Simulation summary

Within GGA-PBEsol, the band of the antisymmetric deformation of SiH3 bonded to Si (2 modes per cell) at the reacting site after the step Si2H6(g) → Si2H5* + H* (at the two atoms of one dimer (bare Si and bare Si)) on otherwise H-terminated Si(001)-2×1 (2.4 nm² supercell) (remark: not checked against measurements; the product may have lower forms) is found to have an infrared band strength per cell for out-of-plane polarisation of 33 km/mol.